At the DFT-r2SCAN level, a freestanding 3.03 nm thick membrane with (111) surface orientation, made of IrAl [Pm-3m, no. 221] (35 atomic planes, both outermost planes Al, [10-1] transport at 300 K, from projections onto atom-centered spheres) shows a fraction of the ballistic conductance carried by layer 19 from the top (Al) of 0.2 %, a fraction of the ballistic conductance carried by layer 20 from the top (Ir) of 4.9 %, a fraction of the ballistic conductance carried by layer 21 from the top (Al) of 0.2 %, a fraction of the ballistic conductance carried by layer 22 from the top (Ir) of 4.4 %, a fraction of the ballistic conductance carried by layer 23 from the top (Al) of 0.1 % and a fraction of the ballistic conductance carried by layer 24 from the top (Ir) of 4.0 %.
According to RPBE on r2SCAN geometries, the midpoint of the slip by 1/6[11-2] on (111) in a random fcc Cu0.75Pt0.25 alloy (without segregation) (remark: not checked against measurements) has an E$_{GSF}$ of 165 mJ/m².
According to r2SCAN+rVV10, the reaction [C4H9S]* + Ru(EtCp)2 → EtCp* + [C4H9S]Ru(EtCp) (Ru(EtCp)2 = bis(ethylcyclopentadienyl)ruthenium) at a full inhibitor layer of butanethiol (bound by BuSH → C4H9S* + ½ H2; 6.1 per nm²), less one molecule per cell, on bare Cu(111) (1.48 nm² cell) (remark: not checked against measurements) has a ΔE$_{rxn}$ (separated reactants → separated products) of 2.65 eV.
At the LAK on r2SCAN geometries level, a Zn atom (bonded to 4 O; 3.53 Å from the defect) at an O vacancy (charge 0; the missing O was bonded to 1 Ga and 2 Zn; nearest metals Ga at 1.6 Å, Zn at 1.7 Å, Zn at 1.8 Å, In at 3.0 Å and Ga at 3.4 Å) in a-InGaZnO (In:Ga:Zn = 5:1:3) (remark: such values missed their lab check; a learned potential made the glass) shows a ⁶⁷Zn NMR quadrupolar coupling parameter C_Q of 41.6 MHz.